DFT results

* beta-SiC, erbium dopant on a carbon site, charge state +3, off-site Er (interstitial–vacancy-like), free-carrier scattering neglected, defect concentration 1×10²⁰ cm⁻³: r2SCAN + T-matrix and Boltzmann transport (remark: this method missed its lab check on dopants that give free carriers; the defect's scattering is probably a little low; may not be converged in the phonon mesh) lattice thermal conductivity at 200 K 141 W/(m K), lattice thermal conductivity at 400 K 104 W/(m K), lattice thermal conductivity at 600 K 83.7 W/(m K)